First-principles data

formula  space group  system  method  remark  result
InGaZnO₄  #10  defect pair of gallium-site silicon and the indium vacancy, ordered cation arrangement, at the In site with 6 O nearest neighbours, mean distance 2.19 Å, net magnetization 2 μB in charge state 0 and 1 μB in charge state -1  r2SCAN + one-dimensional multiphonon theory with HSE06 coupling  one charge is never the lowest (negative U); the same atoms are lower as another defect; from an extrapolated curve; near or past the s-wave limit, so it only shows fast capture; such values missed their lab check badly, and real capture can be far faster  direct multiphonon capture cross-section at 300 K (hole capture at charge -1) 3.4e-14 cm²
reaction Al(C2H5)3* → Al(C2H5)2* + C2H5* on Al-terminated RuAl(100) precovered with 1.9 dmbd per nm²  -  1.61 nm² cell, dmbd: 2,3-dimethylbutadiene  RPBE//rev-vdW-DF2  the layer rearranges into a higher form than its reference, and a lower one may exist; the reactant is unbound in this method, so this means little  activation barrier from the adsorbed reactant 1.25 eV
amorphous 2:1:3 indium-gallium-zinc oxide  -  In atom (bonded to 4 O at 2.08 to 2.12 Å), no defects, quench #5  DFT (r2SCAN)  such values missed their lab check, which had only other elements; a learned potential made the glass  quadrupole coupling C_Q of ¹¹⁵In 193 MHz; field-gradient asymmetry η 0.64
AlN:Y (33.3 cat%), layered hexagonal structure with the layers fixed flat  -  lattice-matched in plane to wurtzite (0001), biaxially strained by -1%, one SQS supercell (Al₃₂Y₁₆N₄₈)  DFT (LDA)  the same calculation in HSE06 missed its lab check  computed band gap (counting any defect levels) 1.66 eV
α-phase AlF₃(112̄0)  -  ligand transfer F* + B(CH3)3 → CH3* + BF(CH3)2, which hands CH3 to a top Al atom (originally bonded to 5 F), cell area 1.39 nm²  r2SCAN+rVV10  this method missed its lab check on barriers; a more strongly bound state lies off this path  overall barrier (largest rise from any state to a later one, desorption included) 0.98 eV
splitting of chemisorbed CH₃CH₂CH₂ into adsorbed CH₃CH₂CH and a hydrogen adatom on Si-terminated Mo₅Si₃(110)  -  -  RPBE//rev-vdW-DF2  the barrier may be too low, as DFT didn't follow the whole path  activation barrier from the adsorbed reactant 0.83 eV
polar orthorhombic (Pca21) Hf₀.₅Zr₀.₅O₂  -  polar-phase (101) in-plane lattice, ε∥ = +1%, this phase in its lowest-energy epitaxial orientation, single quasirandom Hf₁₆Zr₁₆O₆₄ supercell  DFT-PBEsol  not checked against measurements  energy relative to the polar Pca21 film 0.1 meV per formula unit
wurtzite AlN  P63mc  O on N's site next to Zr on Al's site, charge 0, spin 1, about Cs symmetry, nucleus: Al with 3 N at 1.88 to 1.93 Å and 1 O at 1.97 Å, 2.76 Å from the atom with the most spin  DD-PBE0 on HSE06 geometries  the ground state is unsure  quadrupole coupling eQVzz/h of ²⁷Al 12.5 MHz; net spin on the atom (in its Voronoi cell) 0.187 electrons
amorphous 3:1:2 indium-gallium-zinc oxide  -  O atom (bonded to 2 In and 2 Zn; 3.49 Å from the defect) at an O vacancy (charge +2; the missing O was bonded to 3 In; nearest metals In at 2.5 Å, In at 2.6 Å, In at 3.0 Å, Zn at 3.2 Å and Zn at 3.4 Å)  LAK on r2SCAN geometries  such values missed their lab check; a learned potential made the glass  quadrupole coupling C_Q of ¹⁷O 1.78 MHz
near-interfacial C_i defect in the SiO₂-on-4H-SiC(11̄00) structure  -  interface 2, 0.6 Å into a-SiO₂, charge +2: bonded to 1 O + 1 Si, charge -2: bonded to 3 Si  hybrid DFT (HSE06)  one site in one model; one charge is only metastable; includes a wider rearrangement of the stack; its rebonding leaves an atom further out short of a bond; the defect moves or rebonds away from this site; this method missed its lab check  transition level above valence band of 4H-SiC (-1/-2) 3.58 eV; transition level below conduction band of 4H-SiC (-1/-2) -0.45 eV; transition level above valence band of amorphous SiO2 (-1/-2) 6.06 eV; transition level below conduction band of amorphous SiO2 (-1/-2) 1.41 eV
zincite (ZnO)  -  zinc-site gold, q = +1, Au relaxed off-site, no electron–phonon scattering, defect density 1e20 cm⁻³  PBEsol (partly with r2SCAN force constants) + T-matrix and Boltzmann transport  the same calculation in r2SCAN missed its lab check on dopants that give free carriers; the defect's scattering is probably a little low; the longest shear waves are probably too slow; sensitive to a small gap between the defect's levels  mean phonon-defect scattering rate (0.5 THz) 0.083 ns⁻¹; mean phonon-defect scattering rate (1 THz) 1.7 ns⁻¹
interstitial F at the coincidence interface of NiAl(110) with N-terminated wurtzite AlN(000-1)  -  one solute atom per 0.93 nm², matched at 8:11 surface cells, rotated by 12.4°, AlN strained by 3.7% and -2.7%  DFT (r2SCAN)  this method missed its lab check; an idealized interface, with no sites tried inside the AlN; a lower, rearranged form on a fracture surface isn't counted; the conductor would break within itself first; includes a transfer of charge that parted faces wouldn't have  Rice-Wang change in the work of separation per solute atom (negative if embrittling) (solute on the AlN fracture surface) 1.05 eV; change in the work of separation per area (solute on the AlN fracture surface) 0.18 J/m²